{"compound": "rhombohedral MgY4ScOs2", "space_group": "R-3m", "system": "at 1.5 GPa", "method": "PBE", "average DOS within approximately ±0.2 eV of the Fermi level [states/eV per atom]": 0.823}
{"compound": "monoclinic Ta3VO10", "space_group": "Pm", "system": "+0.8% biaxial strain in the (001) plane", "method": "r²SCAN", "longest center-to-vertex distance in the V coordination polyhedron [angstrom]": 1.749, "relative change in the (001) interplanar spacing [%]": -0.691}
{"compound": "tetragonal ordered PbZr0.5Ti0.5O3", "space_group": "I4mm", "method": "HSE06", "calculated smallest valence-to-conduction band gap at the same k-point [eV]": 3.788}
{"compound": "Cu3AuBr4", "space_group": "I4/mmm", "method": "PET-OMAD-S (machine-learned potential)", "atomic volume [Å³/atom]": 19.6}